Calculated properties

crystal, space group, system, functional, remark, result
FePt₃Ni₂, P1̄, P1̄ ordering, PBEsol, -, average volume per atom 13.1 A^3/atom
Ba2BiTaO6, R-3, +1.2% shear strain between [1-100] and [0001], r2SCAN, doubtful, m_e* 0.50 mₑ